{"formula": "hexagonal Zr5Sb3N", "sg": "P6_3/mcm, No. 193", "case": "(10-10) facet", "xc": "DFT-r2SCAN", "γ_surf [J/m²]": 1.17}
{"formula": "MgHg2Te3", "sg": "Cc", "case": "(010) surface", "xc": "DFT-r2SCAN", "γ_surf [J/m²]": 0.20}
{"formula": "C11b Zr2Pd", "case": "(110) facet", "xc": "r2SCAN+rVV10", "γ_surf [J/m²]": 2.08}
{"formula": "V5GeSi2", "sg": "I4/mcm", "case": "(103) surface", "xc": "DFT-PBEsol", "γ_surf [J/m²]": 2.76}
{"formula": "Cu2SiS3", "sg": "Cmc21", "case": "(310) surface", "xc": "r2SCAN+rVV10", "γ_surf [J/m²]": 0.58}
{"formula": "orthorhombic TiNb3C4", "sg": "Cmmm, No. 65", "case": "(201) facet", "xc": "DFT-r2SCAN", "γ_surf [J/m²]": 1.63}
{"formula": "monoclinic Tb2Pt9Ge3", "sg": "C2/c, No. 15", "case": "(021) facet", "xc": "DFT-r2SCAN", "γ_surf [J/m²]": 1.51}
{"formula": "CuPt-ordered In2SbAs", "case": "(11-26) facet", "xc": "r2SCAN+rVV10", "γ_surf [J/m²]": 0.66}